Compound, Space group, Case, Theory, Remark, Result, observed
MoW3Te8, -, sheet, DFT-LDA, doubtful: the cell and its end members may not have kept one structure, energy of mixing from MoTe2 and WTe2 as such sheets -0.813 meV/atom, -
germanium diselenide, Fdd2, "Sb_{Ge} defect (site 1 of 2), dopant: Sb, 16.7%", r2SCAN meta-GGA, -, theoretical widest gap near the Fermi level 0.765 eV; theoretical gap between filled and empty levels 0.457 eV, undoped GeSe2 (amorphous): optical gap 2.1 eV (298 K)
ordered Mo0.75W0.25GeSi, I4mm, -, AM05, doubtful: it includes the strain energy of another functional's geometry, energy of mixing from WGeSi and MoGeSi in the I4mm structure -1.092 meV/atom, -
ordered Sn0.5Si0.5O2, P2_1/c, -, DFT (PBEsol), -, shortest distance between two atoms 1.743 Å, -
ordered Na0.5Li0.5TaO3, R3, "Hf_{Ta} defect (site 2 of 2), 1 out of 8", DFT (PBEsol), -, largest spin moment on one atom 0.109 μB, -
(11-20) ordered CdS0.5Se0.5 surface, R3m, 4.2 Å slab, DFT (PBE), -, electron affinity 3.81 eV, -
potassium hexachloropalladate(IV), Fm-3m, "(111)-oriented surface, 17.2 Å slab", DFT (PBE), -, mean distance to the nearest neighbour 2.586 Å; distance between the film's outermost nuclei 14.24 Å; shortest distance between two atoms 2.343 Å, -
Cu5Sr, P6/mmm, "V_{Cu}[0] defect (6-fold site), 36-atom supercell at +3% (0001) epitaxial strain", r2SCAN meta-GGA, -, density of states within about 0.4 eV of the Fermi level 0.382 states/eV per atom, -
BAl3P4, Cc, -, DFT (PBEsol), -, volume 18.0 Å³ per atom, -
tungsten dioxide, P6_3/mmc, "sheet, 3-layer-thick film", DFT-LDA, -, electron affinity 5.34 eV, -
MnFe2Si, Fm-3m, "(110) surface, 7.7 Å film", DFT-LDA, -, mean distance to the nearest neighbour 2.316 Å; distance between the film's outermost nuclei 5.910 Å; shortest distance between two atoms 2.256 Å, -
zinc-blende SiGe, F-43m, "(110) surface, 21.5 Å film, hydrogen-capped", DFT (PBEsol), -, electron affinity 3.72 eV, -